r2SCAN + spin-orbit coupling predicts that Na2Pb3ThSe6 (space group C2/m) has a valence-band spin splitting of 0.00 meV, a valence-band spin-splitting constant of 0.00 eV Å, an energy separation of the spin-split conduction bands of 0.00 meV and a coefficient α of the linear-in-k spin splitting in the conduction band of 0.00 eV Å.

r2SCAN predicts that URe2 (space group Cmcm) has a Bader volume averaged over U sites of 18.8 Å³ and a Bader volume averaged over Re sites of 17.9 Å³.

r2SCAN predicts that Ba₂O₅RbSb (space group Immm, no. 71) has an energy separation between the two highest valence bands of 0.09 eV.

r2SCAN gives PbEuF7 (space group P21) an absolute local spin moment on Eu including SOC of 5.83 Bohr magnetons and a total spin moment (SOC included) of 5.98 μB per formula unit.

r2SCAN gives DyS₄ScTl₂ (space group P2/m, no. 10) an electron DOS mass mde of 0.81 m_e, an electron effective density of states (Nc) at 300 K of 1.8e+19 per cm³, a gap to the next-higher conduction band of 0.16 eV, a hole effective mass mp* of 0.37 m_e, an effective hole mass for density of states calculations of 0.44 m_e and a 300 K effective density of valence-band states NV of 7.4e+18 per cm³.

r2SCAN predicts that Ca₄Pt₂Zn₃ (space group C2/m, no. 12) has an elastic constant C46 of -7.6 GPa.

r2SCAN gives Sr3Ni2Si3 (space group Cmcm) a Sr 4d partial density of states at the Fermi level per eV per Sr atom of 0.51, a Ni 3d partial density of states at the Fermi level per eV per Ni atom of 0.50 and a Si 3p partial density of states at the Fermi level per eV per Si atom of 0.56.

r2SCAN shifted to the HSE06 gap gives SrPb2NpO8 (space group Cmmm) a calculated E_onset − Eg of 0.43 eV, an absorption threshold for vertical transitions at α = 10 μm⁻¹ of 3.66 eV, a direct absorption coefficient at 589 nm of 0.00 per μm and a η_max of an ideal 0.5 μm thick solar cell (direct transitions only) of 9.2 %.

r2SCAN+U shifted to the HSE06 gap predicts that CrH₂Li₂O₁₀P₂V (space group P1̄, no. 2) has a static index of refraction (electronic only) of 1.74, a high-frequency relative permittivity of 3.03, a refractive index at 589 nm of 1.76, a long-wavelength Δn of 0.021, a Δn at 589 nm of 0.022 and an Abbe number of 41.

HSE06 gives Ba₄Fe₃O₁₀ (space group I4/mmm, no. 139) a calculated Eg (one spin channel) of 1.73 eV.

r2SCAN gives VRh4Pt3 (space group I4/mmm) a volume-normalised absorption cross-section of a small spherical particle in water over 400–700 nm of 7.1 μm²/μm³ and a volume-normalised absorption cross-section of a small spherical particle in water over 700–1350 nm of 1.7 μm²/μm³.

HSE06 predicts that AuGaTe₃ (space group P1̄, no. 2) has a calculated lowest direct bandgap of 0.42 eV, a calculated Eg^SOC of 0.09 eV and a calculated spin-orbit-corrected direct band-gap energy of 0.44 eV.